First-principles data

Sr2AgHgBi2 (P3m1), 2 + 2 superlattice / PET-MAD-S 1.6 (machine-learned potential) / energy of formation -0.68 eV per atom
BiKSTe (No. 11) / MACE-MPA-0 (machine-learned potential) / energy of formation -0.71 eV per atom